Calculated properties

Rh2VSi (Cmcm) by r²SCAN → enthalpy of formation -0.69 eV/atom
BaFe2I8 (C2/m) by r2SCAN+U+rVV10 → enthalpy of formation -0.70 eV/atom